Computed values

With r2SCAN meta-GGA, we obtain for a Ga atom (neighbours O at 1.82, 1.89, 1.90, 2.04 and 2.16 Å; nearest metal Ga at 3.03 Å; 2.69 Å from the defect) at interstitial H (charge +1; as a hydroxyl; nearest metals Ga at 2.4 Å, Ga at 2.5 Å, Ga at 2.7 Å, Ga at 3.1 Å and Ga at 3.3 Å) in Ga2O3 in the amorphous state (remark: such values missed their lab check; a learned potential made the glass; includes a lasting rearrangement of the glass) a quadrupole interaction constant C_Q of the ⁷¹Ga nucleus of 21.4 MHz and an asymmetry ηQ of the quadrupole coupling tensor of 0.31.
Calculations on a Ga atom (bonded to 4 O; to 5 O without the defect; 2.84 Å from the defect) at an O vacancy (charge +2; the missing O was bonded to 3 Ga; nearest metals Ga at 2.3 Å, Ga at 2.3 Å, Ga at 2.6 Å, Ga at 2.8 Å and Ga at 3.5 Å) in amorphous Ga-Zn oxide (Ga:Zn = 5:1) with r2SCAN meta-GGA (remark: such values missed their lab check; a learned potential made the glass) yield a quadrupole interaction constant C_Q of the ⁷¹Ga nucleus of 18.2 MHz and an asymmetry ηQ of the quadrupole coupling tensor of 0.68.
Calculations on a Ga atom (bonded to 4 O; 3.22 Å from the defect) at an O vacancy holding one H (charge -1; as H on metal; the missing O was bonded to 2 In and 1 Ga; nearest metals Ga at 1.5 Å, In at 1.7 Å, In at 2.3 Å, Ga at 3.8 Å and In at 3.9 Å) in amorphous In-Ga-Zn oxide (In:Ga:Zn = 2:1:1) with r2SCAN meta-GGA (remark: such values missed their lab check; a learned potential made the glass; metals trap two of the electrons, and in HSE06 such forms are almost never as stable as charge +1) yield a quadrupole interaction constant C_Q of the ⁷¹Ga nucleus of 17.1 MHz and an asymmetry ηQ of the quadrupole coupling tensor of 0.87.
With HSE06 on r2SCAN geometries, we obtain for a Ga atom (bonded to 5 O; 3.94 Å from the defect) at interstitial H (charge -1; as H on metal; nearest metals Ga at 1.6 Å, Zn at 1.8 Å, Zn at 2.9 Å, Ga at 3.1 Å and Zn at 3.5 Å) in InGaZnO4 in the amorphous state (remark: such values missed their lab check; a learned potential made the glass; usually not the lowest form at this charge; includes a lasting rearrangement of the glass) a quadrupole interaction constant C_Q of the ⁷¹Ga nucleus of 16.2 MHz.
Calculations on a Ga atom (neighbours O at 1.81, 1.84 and 1.85 Å; H at 1.73 Å; nearest metal Zn at 2.95 Å; 1.73 Å from the defect) at an O vacancy holding two H (charge +2; as one H on metal and a hydroxyl; the missing O was bonded to 1 In, 1 Ga and 2 Zn; nearest metals Ga at 1.9 Å, Zn at 2.0 Å, Zn at 2.2 Å, In at 3.1 Å and Ga at 3.5 Å) in amorphous In-Ga-Zn oxide (In:Ga:Zn = 1:3:6) with HSE06 on r2SCAN geometries (remark: such values missed their lab check; a learned potential made the glass) yield a quadrupole interaction constant C_Q of the ⁷¹Ga nucleus of 27.7 MHz and an asymmetry ηQ of the quadrupole coupling tensor of 0.18.
Calculations on a Ga atom (bonded to 4 O; 3.07 Å from the defect) at an O vacancy holding two H (charge 0; as two H on metals; the missing O was bonded to 4 Ga; nearest metals Ga at 1.6 Å, Ga at 2.1 Å, Ga at 2.3 Å, Ga at 2.3 Å and Ga at 3.2 Å) in a-InGaO (In:Ga = 1:2) with r2SCAN meta-GGA (remark: such values missed their lab check; a learned potential made the glass) yield a quadrupole interaction constant C_Q of the ⁷¹Ga nucleus of -18.0 MHz and an asymmetry ηQ of the quadrupole coupling tensor of 0.51.
With HSE06 on r2SCAN geometries, we obtain for a Ga atom (bonded to 4 O; 3.08 Å from the defect) at interstitial H (charge -1; as a hydroxyl; nearest metals Ga at 2.6 Å, In at 2.6 Å, Ga at 2.6 Å, In at 2.7 Å and Ga at 3.1 Å) in a-In–Ga–Zn–O with cation ratio In:Ga:Zn = 2:2:1 (remark: such values missed their lab check; a learned potential made the glass; it may ionize in a larger cell; metals trap two of the electrons, and in HSE06 such forms are almost never as stable as charge +1) a quadrupole interaction constant C_Q of the ⁷¹Ga nucleus of -8.3 MHz.
With r2SCAN meta-GGA, we obtain for a Ga atom (bonded to 4 O; 2.37 Å from the defect) at interstitial H (charge -1; as a hydroxyl; nearest metals Zn at 2.4 Å, Ga at 2.4 Å, Zn at 2.4 Å, Zn at 2.7 Å and Zn at 2.7 Å) in a-GaZnO (Ga:Zn = 1:2) (remark: such values missed their lab check; a learned potential made the glass; metals trap two of the electrons, and in HSE06 such forms are almost never as stable as charge +1) a quadrupole interaction constant C_Q of the ⁷¹Ga nucleus of 10.3 MHz and an asymmetry ηQ of the quadrupole coupling tensor of 0.61.